First-principles data

We ran DFT-r2SCAN on the 189Os Mössbauer spectrum of MnOsSb2O6 in P21/c and found that its quadrupole coupling eQV_zz at the Os site is -10.83 mm/s, its V_zz(Os) is -15.2 ×10²¹ V/m² and its osmium electric field gradient (EFG) asymmetry parameter is 0.94.
We ran DFT-r2SCAN on the 189Os Mössbauer spectrum of tetragonal LaOsSi3 in I4mm and found that its quadrupole coupling eQV_zz at the Os site is -4.46 mm/s, its V_zz(Os) is -6.26 ×10²¹ V/m² and its osmium electric field gradient (EFG) asymmetry parameter is 0.00.
We ran DFT-r2SCAN on the 189Os Mössbauer spectrum of trigonal SrCoOsO6 in P312 and found that its quadrupole coupling eQV_zz at the Os site is -13.46 mm/s, its V_zz(Os) is -18.9 ×10²¹ V/m² and its osmium electric field gradient (EFG) asymmetry parameter is 0.06.
When the 189Os Mössbauer spectrum of Er4OsBr4 in C2/c is calculated with r2SCAN+rVV10, the quadrupole coupling eQV_zz at the Os site is 13.67 mm/s, the V_zz(Os) is 19.2 ×10²¹ V/m² and the osmium electric field gradient (EFG) asymmetry parameter is 0.02.
We ran DFT-r2SCAN on the 189Os Mössbauer spectrum of tetragonal TlOsO4 in I41/a and found that its quadrupole coupling eQV_zz at the Os site is -8.98 mm/s, its V_zz(Os) is -12.6 ×10²¹ V/m² and its osmium electric field gradient (EFG) asymmetry parameter is 0.00.
We ran r2SCAN+rVV10 on the 189Os Mössbauer spectrum of monoclinic Rb2OsBr4Cl2 in C2/m and found that its quadrupole coupling eQV_zz at the Os site is 16.41 mm/s, its V_zz(Os) is 23.0 ×10²¹ V/m² and its osmium electric field gradient (EFG) asymmetry parameter is 0.22.
We ran r2SCAN+rVV10 on the 189Os Mössbauer spectrum of monoclinic Tl3OsBr2Cl6 in C2/m and found that its quadrupole coupling eQV_zz at the Os site is -5.09 mm/s, its V_zz(Os) is -7.15 ×10²¹ V/m² and its osmium electric field gradient (EFG) asymmetry parameter is 0.27.
When the 189Os Mössbauer spectrum of monoclinic Rb3LiOsO4 in C2/c is calculated with DFT-r2SCAN, the quadrupole coupling eQV_zz at the Os site is 19.89 mm/s, the V_zz(Os) is 27.9 ×10²¹ V/m² and the osmium electric field gradient (EFG) asymmetry parameter is 0.30.